First-principles data

Task: estimate the r²SCAN result for La2MgRuO6 (R-3).
Answer: formation energy from the elements -2.87 eV/atom